{"formula": "La2InGe2", "sg": "P4/mbm", "case": "Hg substituting for In, 1 in 6", "xc": "PBEsol", "DOS near E_F (about ±0.4 eV) [states/eV per atom]": 0.473}
{"formula": "Pb7S5SeTe", "sg": "Cm", "case": "neutral Se-on-S antisite (site 3 of 5), 42-atom cell, from the pure elements", "xc": "HSE06", "ΔE_f [eV]": -0.06}
{"formula": "W₂MoN₃", "sg": "P1", "case": "neutral Mo vacancy, 36-atom host supercell, chemical potentials taken from the elemental phases", "xc": "LDA", "remark": "doubtful: it includes the strain energy of another functional's geometry", "ΔE_f [eV]": -1.09}
{"formula": "Hf₂ZrSiC₄", "sg": "P3m1", "case": "Si-site In, 1 out of 4", "xc": "r²SCAN", "total spin magnetic moment of the cell [μB]": 0.922, "largest single-site spin moment (m_max) [μB]": 0.217}
{"formula": "Ag₂HgO₄", "sg": "I4₁/a", "case": "Ag-site Zn, 1 out of 8", "xc": "r²SCAN", "computed E_gap (HOMO-LUMO) [eV]": 0.280}
{"formula": "Mn3Ga2Al", "sg": "Cmmm", "case": "(100) surface, 7.6 Å film", "xc": "PBEsol", "work function [eV]": 4.54}
{"formula": "NaMoCl₆", "sg": "R3̄", "xc": "SCAN", "DOS near E_F (about ±0.4 eV) [states/eV per atom]": 0.398, "degree of spin polarisation around E_F [%]": 99.09, "largest single-site spin moment (m_max) [μB]": 0.985}
{"formula": "MgB7", "sg": "C2/m", "case": "Te substituting for Mg (12-fold site), 1 in 8", "xc": "r²SCAN", "substitutional energy [eV]": 8.89}
{"formula": "Sn₃Ge₃Si", "sg": "Imm2", "xc": "r²SCAN", "DOS near E_F (about ±0.4 eV) [states/eV per atom]": 0.059}
{"formula": "zinc-blende GaN", "sg": "F-43m", "case": "Co substituting for Ga, 1 in 16", "xc": "LDA", "total spin magnetic moment of the cell [μB]": 3.998, "largest single-site spin moment (m_max) [μB]": 2.560}
{"formula": "Zn₄SeTe₃", "sg": "P3m1", "case": "neutral antisite Te on the Se sublattice, 32-atom simulation cell", "xc": "HSE06", "computed largest E_g near the Fermi energy [eV]": 1.776, "computed E_gap (HOMO-LUMO) [eV]": 1.776}
{"formula": "Pd₃NiSe₆", "sg": "R3", "case": "Se-site Br (site 1 of 2), 1 out of 24", "xc": "optB88-vdW", "remark": "doubtful", "DOS near E_F (about ±0.4 eV) [states/eV per atom]": 0.524}
{"formula": "TaPt₄", "sg": "I4/m", "xc": "OFR2", "DOS near E_F (about ±0.2 eV) [states/eV per atom]": 1.036}
{"formula": "Ni3Ge2", "sg": "R-3m", "case": "(10-11) surface, 8.3 Å film", "xc": "HISS", "computed bandgap energy [eV]": 0.00}
{"formula": "Ge₅S₂SeTe₂", "sg": "Cm", "case": "(010) surface plane, 4.0 Å slab", "xc": "PBEsol", "computed lowest direct bandgap [eV]": 1.011}
{"formula": "Rh₃Pt", "sg": "P6₃/mmc", "case": "neutral antisite Rh on the Pt sublattice, 24-atom simulation cell, Pt-rich chemical potentials", "xc": "r2SCAN+SOC", "remark": "doubtful: it includes the strain energy of another functional's geometry", "ΔE_f [eV]": -0.01}
{"formula": "Sn5Ge3Si4", "sg": "Pm", "case": "neutral Si-on-Sn antisite (site 5 of 5), 24-atom cell", "xc": "HSE06", "DOS near E_F (about ±0.4 eV) [states/eV per atom]": 0.036}
{"formula": "MnAu₂Ga", "sg": "Fm3̄m", "case": "neutral Ga vacancy, 32-atom simulation cell", "xc": "r²SCAN", "DOS near E_F (about ±0.4 eV) [states/eV per atom]": 0.350, "degree of spin polarisation around E_F [%]": -15.86, "total spin magnetic moment of the cell [μB]": 34.56, "largest single-site spin moment (m_max) [μB]": 4.360}
{"formula": "MgCd₂Zn₂Se₅", "sg": "R3m", "xc": "LDA", "remark": "doubtful: it includes the strain energy of another functional's geometry", "formation energy [eV per atom]": -0.69}
{"formula": "Ca₃SiO", "sg": "Imma", "case": "Si-site Te, 1 out of 6", "xc": "LDA", "remark": "doubtful: it includes the strain energy of another functional's geometry", "substitutional energy [eV]": -0.63}
{"formula": "Cd5S2Se3", "sg": "R3m", "case": "(11-20) surface, 8.5 Å film", "xc": "r²SCAN", "surface energy per unit area [J m⁻²]": 0.38}
{"formula": "TiPtS₄", "sg": "P3̄m1", "case": "Ti-site Ta, 1 out of 4", "xc": "rev-vdW-DF2", "DOS near E_F (about ±0.4 eV) [states/eV per atom]": 0.294}
{"formula": "RbKMgSnTe₄", "sg": "I222", "xc": "PBEsol", "remark": "doubtful", "orientationally averaged electronic relative permittivity ε_r,∞": 7.328, "direction-averaged n(0)": 2.707}
{"formula": "Pb₄SSe₃", "sg": "P1̄", "case": "S-site Te, 1 out of 4", "xc": "optB88-vdW", "substitutional energy [eV]": 0.66}
{"formula": "Mg₃BePo₄", "sg": "P4̄3m", "xc": "PBEsol", "effective mass of electrons [m_0]": 0.08}
{"formula": "Ba2Ag2S2Se", "sg": "C2/m", "case": "(001) surface, 5.9 Å film", "xc": "PBEsol", "electron affinity χ [eV]": 2.55}
{"formula": "Y₄CuZn₂Ga", "sg": "R3̄m", "case": "(112̄0) surface plane, 12.4 Å slab", "xc": "LDA", "computed bandgap energy [eV]": 0.00}
{"formula": "La2Zn6Ge3", "sg": "P-62m", "case": "(10-10) surface, 19.7 Å film", "xc": "r²SCAN", "work function [eV]": 3.18}
{"formula": "TaNbW2", "sg": "P4/mmm", "case": "Ti substituting for Ta, 1 in 8", "xc": "HSE06", "substitutional energy [eV]": 0.61}
{"formula": "La₂NiGa₁₀", "sg": "I4/mmm", "case": "neutral Ga vacancy (site 1 of 4), 26-atom host supercell, chemical potentials taken from the elemental phases", "xc": "PET-MAD-S 1.6 (machine-learned potential)", "ΔE_f [eV]": 0.45}
{"formula": "TiS₃", "sg": "P2₁/m", "case": "Ti-site Ru, 1 out of 8", "xc": "MACE-MPA-0 (machine-learned potential)", "remark": "doubtful: it includes the strain energy of another functional's geometry", "substitutional energy [eV]": 4.04}
{"formula": "Hf₃Ta₂NbC₆", "sg": "P3̄m1", "case": "Hf-site Pb (site 2 of 2), 1 out of 9", "xc": "vdW-DF2", "DOS near E_F (about ±0.4 eV) [states/eV per atom]": 0.307}